[r2SCAN ΔSCF] Ga-Zn-O in the amorphous phase (Ga:Zn at. ratio 1:1), Ga atom (with a share of the trapped electrons; neighbours O at 1.87, 1.93 and 1.97 Å; nearest metal Ga at 2.58 Å; 2.96 Å from the defect) at interstitial H (charge -1; as a hydroxyl; nearest metals Zn at 2.6 Å, Ga at 2.6 Å, Zn at 2.7 Å, Zn at 2.8 Å and Ga at 2.9 Å) (remark: not checked against measurements; a learned potential made the glass; metals trap two of the electrons; without the cell's charged background, about 0.2 eV higher per unit of positive charge): Ga 2p XPS binding energy shift vs. the mean over Ga atoms in the defect-free film = -0.32 eV
[r2SCAN+rVV10] dried amorphous SiO2, with strained, exposed Si and 1.4 free OH per nm², reaction O-H* + Si2Cl6 → O-Si(SiCl3)Cl2* + HCl (first ligand exchange; SiCl3 = trichlorosilyl), simulation cell of area 1.45 nm² (remark: one patch of a glass that a learned potential made): net change over the step in the simulation cell's out-of-plane dipole (positive outwards, initial surface to final surface, any gas-phase product removed) = 0.06 e Å